Simulation summary

- antimony (#221): MS2 Fermi-surface average of vF 15.90 10⁵ m/s
- CuLiBr2 (#115), +1.5% biaxial strain in (001), no Poisson relaxation: PBE+D3 (remark: doubtful: it relaxed to a cell whose proportions differ from the given one's by over 8%) E(ε) − E(0) 1.673 meV/atom, average of the two in-plane principal stresses (tension taken as positive) 0.783 GPa